First-principles data

With DFT (PBEsol), we obtain for K<sub>3</sub>NiO<sub>2</sub> [P4<sub>2</sub>/mnm, no. 136] (biaxially strained by -1% in the (110) plane) a spin polarization near E<sub>F</sub> of -98.14 %, a maximum site-projected spin moment of 0.754 Bohr magnetons, a strain energy of 1.095 meV atom⁻¹ and a mean in-plane stress (negative in compression) of -0.751 GPa.
Calculations on B<sub>8</sub>Co<sub>3</sub>Fe<sub>5</sub> [Cm, no. 8] with WC yield a spin polarization near E<sub>F</sub> of -53.35 % and a maximum site-projected spin moment of 1.569 Bohr magnetons.
Calculations on Tm2PdPtBi2 [P-4m2] (on the lattice of Tm2PdPtSb2) with DFT (PBEsol) yield a spin polarization near E<sub>F</sub> of -88.69 % and a maximum site-projected spin moment of 1.486 Bohr magnetons.
Calculations on Ag<sub>3</sub>Al<sub>3</sub>Co [R3m, no. 160] with DFT (r2SCAN) (remark: doubtful) yield a spin polarization near E<sub>F</sub> of -16.50 %.
Calculations on Gd<sub>2</sub>InPd<sub>6</sub> [P-3m1, no. 164] with DFT (PBEsol) yield a spin polarization near E<sub>F</sub> of -3.26 % and a maximum site-projected spin moment of 6.974 Bohr magnetons.
With DFT (r2SCAN), we obtain for AgO<sub>8</sub>P<sub>2</sub>Rh [C2/m, no. 12] a spin polarization near E<sub>F</sub> of -22.18 % and a maximum site-projected spin moment of 0.440 Bohr magnetons.
With DFT (PBEsol), we obtain for Co<sub>5</sub>Fe<sub>3</sub> [Cmmm, no. 65] a spin polarization near E<sub>F</sub> of -69.06 %, a MAE per atom (> 0 for easy axis) of 0.004 meV atom⁻¹, a MCA energy density (+ easy axis, − easy plane) of 0.064 MJ/m³, an orbital moment m<sub>orb</sub> of the most strongly magnetic element of 0.050 Bohr magnetons, a Voigt–Reuss–Hill shear modulus of 84.05 GPa and a VRH Young's modulus of 224.3 GPa.
Calculations on Cr<sub>2</sub>N<sub>5</sub>Nb<sub>2</sub>V [R3m, no. 160] with DFT (PBEsol) yield a spin polarization near E<sub>F</sub> of -35.90 % and a maximum site-projected spin moment of 2.310 Bohr magnetons.
Calculations on Ti2Co3Al2 [R3m] with DFT (PBEsol) (remark: doubtful: two programs disagree under PBEsol) yield a spin polarization near E<sub>F</sub> of -17.86 %.
With DFT-LDA, we obtain for MoNbO<sub>8</sub>Ti<sub>2</sub> [C222, no. 21] a spin polarization near E<sub>F</sub> of 42.78 % and a maximum site-projected spin moment of 1.105 Bohr magnetons.
With DFT (PBEsol), we obtain for AlCo<sub>6</sub>GaSi<sub>4</sub> [P6/mmm, no. 191] (remark: doubtful) a spin polarization near E<sub>F</sub> of -19.03 %.
Calculations on NaS<sub>2</sub>V [R3m, no. 160] (-1% strain applied along the [11-20] axis) with DFT (r2SCAN) (remark: not the ground state) yield a spin polarization near E<sub>F</sub> of 100 %.
Calculations on DyPdCu3Au [R3m] with GAM yield a spin polarization near E<sub>F</sub> of -77.47 % and a maximum site-projected spin moment of 4.495 Bohr magnetons.
With DFT (PBEsol), we obtain for Ca2IrInO6 [C2/m] (on the lattice of Sr2IrInO6) (remark: doubtful) a spin polarization near E<sub>F</sub> of -74.23 %.
Calculations on Cl<sub>6</sub>CoNi [R3m, no. 160] with rev-vdW-DF2 yield a spin polarization near E<sub>F</sub> of 45.68 %, a maximum site-projected spin moment of 0.750 Bohr magnetons and an energy relative to the P-31m ordering of 0.935 meV atom⁻¹.
Calculations on Co<sub>2</sub>Ge<sub>2</sub>Np [I4/mmm, no. 139] with DFT (PBEsol) yield a spin polarization near E<sub>F</sub> of 71.19 %.